First-principles data

r2SCAN+U predicts that Rb₂CdPu₃O₁₂ in P1̄ has a Pu–O nearest-neighbor distance of 1.84 Å, a Cd–O nearest-neighbor distance of 2.23 Å and a Rb–O nearest-neighbor distance of 3.10 Å. r²SCAN gives SrHgSn in P6₃mc a Hg–Sn nearest-neighbor distance of 2.92 Å and a Sr–Hg nearest-neighbor distance of 3.32 Å. r²SCAN predicts that RbKZrO3 in C2/c has a Zr–O nearest-neighbor distance of 1.93 Å, a K–O nearest-neighbor distance of 2.60 Å and a Rb–O nearest-neighbor distance of 3.00 Å. r²SCAN predicts that LaRh₆SiSb₃ in P6̄m2 has a Rh–Si nearest-neighbor distance of 2.46 Å, a Rh–Sb nearest-neighbor distance of 2.60 Å and a La–Sb nearest-neighbor distance of 3.19 Å. r²SCAN gives MgIn5S8 in F-43m a Mg–S nearest-neighbor distance of 2.48 Å and an In–S nearest-neighbor distance of 2.53 Å. r²SCAN predicts that CePr₃N₄ in Cmmm has a Ce–N nearest-neighbor distance of 2.51 Å and a Pr–N nearest-neighbor distance of 2.58 Å. r²SCAN predicts that La2Ru in Pnma has a La–Ru nearest-neighbor distance of 2.69 Å. r²SCAN predicts that NaPbB₅O₉ in P2₁/c has a B–O nearest-neighbor distance of 1.33 Å, a Pb–O nearest-neighbor distance of 2.22 Å and a Na–O nearest-neighbor distance of 2.38 Å. r2SCAN+rVV10 gives Na₃NdTb₂Se₆ in C2/m a Tb–Se nearest-neighbor distance of 2.88 Å, a Nd–Se nearest-neighbor distance of 2.94 Å and a Na–Se nearest-neighbor distance of 2.97 Å. r²SCAN gives PuTc₂Ge₂C in P4/mmm a Tc–C nearest-neighbor distance of 2.08 Å, a NN Ge–Ge separation of 2.41 Å and a Pu–C nearest-neighbor distance of 2.72 Å. r²SCAN predicts that HfCu₂Zn₂ in Pmmn has a Cu–Zn nearest-neighbor distance of 2.43 Å and a Hf–Cu nearest-neighbor distance of 2.84 Å. r2SCAN+rVV10 gives aluminium monoselenide (AlSe) in R3m an Al–Se nearest-neighbor distance of 2.45 Å. r²SCAN gives Chevrel-phase CeMo6Se8 in R-3 a Mo–Se nearest-neighbor distance of 2.52 Å and a Ce–Se nearest-neighbor distance of 2.90 Å. r²SCAN gives Sc₄Sb₃ in C2/m a Sc–Sb nearest-neighbor distance of 2.84 Å. r2SCAN+U predicts that BaCr₃(BO₃)₄ in R32 has a B–O nearest-neighbor distance of 1.35 Å, a Cr–O nearest-neighbor distance of 1.88 Å and a Ba–O nearest-neighbor distance of 2.57 Å. r2SCAN+rVV10 gives CdPSe₂S in C2/m a P–S nearest-neighbor distance of 2.02 Å, a P–Se nearest-neighbor distance of 2.19 Å and a Cd–S nearest-neighbor distance of 2.75 Å. r²SCAN gives LaScCu₂ in R3̄m a Sc–Cu nearest-neighbor distance of 2.70 Å and a La–Cu nearest-neighbor distance of 2.91 Å. r²SCAN gives Sc2TiNiIr2Al3 in Amm2 a Ni–Al nearest-neighbor distance of 2.41 Å, a Ti–Ir nearest-neighbor distance of 2.61 Å and a Sc–Ir nearest-neighbor distance of 2.75 Å. r2SCAN+rVV10 gives C6H3KN8O9 in P-1 a K–O nearest-neighbor distance of 2.80 Å. r²SCAN predicts that Sc₂Zn₁₆Al in R3m has a NN Zn–Zn separation of 2.47 Å, a Zn–Al nearest-neighbor distance of 2.58 Å, a Sc–Zn nearest-neighbor distance of 2.96 Å and a Sc–Al nearest-neighbor distance of 3.02 Å. r2SCAN+U gives SrZnPuO₅ in C2/c a Zn–O nearest-neighbor distance of 1.93 Å, a Pu–O nearest-neighbor distance of 1.98 Å and a Sr–O nearest-neighbor distance of 2.45 Å. r²SCAN predicts that CsAc(HF₂)₂F₂ in C2/c has a H–F nearest-neighbor distance of 1.10 Å, an Ac–F nearest-neighbor distance of 2.52 Å and a Cs–F nearest-neighbor distance of 2.87 Å. r²SCAN gives BaCrThN₄ in P2₁/m a Cr–N nearest-neighbor distance of 1.71 Å, a Th–N nearest-neighbor distance of 2.42 Å and a Ba–N nearest-neighbor distance of 2.87 Å. r²SCAN predicts that Ca₂Rh₂Zn₁₅ in R3̄m has a NN Zn–Zn separation of 2.52 Å, a Rh–Zn nearest-neighbor distance of 2.69 Å and a Ca–Rh nearest-neighbor distance of 2.96 Å.